DFT results

Si_Al (site 1 of 2) in Rh-Ni-Al compound RhNiAl2 in No. 123 (1 of 12 replaced) was studied in DFT-r2SCAN, where its a-axis lattice constant equals 4.034 Å, its c-axis lattice parameter equals 9.253 Å, its mean dopant–neighbour distance over the 14 closest atoms equals 2.682 Å and its relative change in mean atomic volume equals -0.561 %.
Within DFT (LDA), neutral Vac_Mo (site 2 of 3) in VMo3SeTe7 in No. 156 (periodic cell with 36 atoms) (remark: doubtful: the moment doesn't fit the electron count, so bands are partly filled on this k-mesh) is found to have a net spin magnetic moment per cell of 2.291 μB and a max. atomic spin moment m_s of 1.129 μB.
Pb substituting for In (site 2 of 2) in In3Ga2AlAs6 in P2 (1 in 6) was studied in DFT-HSE06 (remark: doubtful: it includes the strain energy of another functional's geometry), where its substitution energy equals 1.63 eV.
Within r2SCAN+SOC, Sn2Ca6NF in No. 225 is found to have a volume per atom of 23.4 Å^3/atom.
Within mTASK, the (1 1 0) surface of ordered RbCl0.8I0.2 in No. 12 (thickness t = 13.4 Å) is found to have an ionization potential of 5.59 eV.
The (0001) surface of Cu-In compound Cu3In2 in No. 164 (thickness t = 10.8 Å) was studied in r2SCAN+rVV10, where its work function Φ equals 4.19 eV.
Within DFT-r2SCAN, neutral V_Fe in Fe-Ir compound FeIr5 in No. 65 (Ir-rich limit, 48-atom supercell) is found to have a defect formation enthalpy ΔH_f of 2.08 eV.
Within HISS, ZrKSe2F in No. 11 (remark: doubtful) is found to have an electron effective mass m* of 0.71 m0.
Within DFT-r2SCAN, GaZn2PN4 in No. 82 is found to have a ΔH_f of -0.59 eV per atom.
Within DFT-HSE06, a (100) surface slab of Pd-Au-In compound PdAu4In (thickness ≈ 9 Å, indices referred to the ordered cell) is found to have a work function Φ of 4.92 eV.
Within PBEsol+D3, potassium zinc hydride (K3ZnH5) in No. 140 is found to have a m_h* (harmonic average over directions) of 1.422 m0.
A neutral P vacancy in Al2PAs in C2/m (32-atom cell, from the pure elements) was studied in DFT (LDA) (remark: doubtful: it includes the strain energy of another functional's geometry), where its defect formation enthalpy ΔH_f equals 1.83 eV.
Within DFT-PBEsol, neutral Zn_Cd (site 2 of 2) in ZnCdSeTe in No. 24 (32-atom supercell, referenced to the pure elements) is found to have a defect formation enthalpy ΔH_f of -0.08 eV.
Within DFT-r2SCAN, the (0 0 1) surface of Sc-Zr-Fe compound ScZr2Fe in No. 62 (thickness t = 8.5 Å) is found to have a density of states within about 0.2 eV of the Fermi energy of 1.296 states/eV per atom.
The (10-10) surface of yttrium zirconium phosphide (YZrP2) in No. 166 (thickness t = 7.7 Å) was studied in DFT-HSE06, where its density of states within about 0.2 eV of the Fermi energy equals 0.518 states/eV per atom.
Neutral V_Ga (site 1 of 4) in Y-Ag-Ga compound Y2AgGa9 in No. 123 (24-atom supercell, referenced to the pure elements) was studied in DFT (LDA) (remark: doubtful: it includes the strain energy of another functional's geometry), where its defect formation enthalpy ΔH_f equals 0.55 eV.
The (100) surface of RuIrCu in P4/nmm (10.7 Å film) was studied in DFT-HSE06, where its calculated energy band gap equals 0.00 eV.
Within DFT-PBEsol, neutral Hf_Co in Hf-Co-Pt-In compound HfCoPtIn in No. 160 (periodic cell with 32 atoms) is found to have an average outward breathing displacement of the defect's nearest neighbours of 0.110 Å and a maximum displacement of a host atom from its unrelaxed position of 0.123 Å.
yttrium copper silicide (YCu2Si2) in No. 69 was studied in DFT-r2SCAN, where its elastic Debye temperature θ_D equals 491.6 K.
The (11-20) surface of hafnium nitride (Hf3N) in No. 182 (thickness t = 8.3 Å) was studied in DFT-PBEsol, where its surface energy σ equals 2.78 J m-2.
Ce4Cu3PtIn2 in Amm2 was studied in PET-OMat-S (machine-learned potential), where its arithmetic mean of the Voigt and Reuss shear moduli equals 26.07 GPa, its Hill Young's modulus E_H equals 69.20 GPa, its ω_max(Γ) of the simulation cell equals 166.2 cm^-1, its formation energy referenced to the P4/mbm phases of Ce2Pt2In and Ce2Cu2In equals -14.20 meV atom⁻¹, its ν_VRH equals 0.327 and its polycrystalline longitudinal sound velocity equals 3.443 km/s.
The (0 0 1) surface of PtSbAs in No. 14 (thickness t = 9.4 Å) was studied in PET-OMAD-S (machine-learned potential), where its surface energy σ equals 0.81 J m-2.
Within DFT-PBEsol, the Ir-Zn compound Ir3Zn in No. 139 is found to have a frequency of the lowest Γ-point optical mode (negative values denote imaginary frequencies) of 138.8 cm^-1.
Ba4PI5 in C2/m was studied in HSE12s, where its calculated E_g^dir equals 2.420 eV.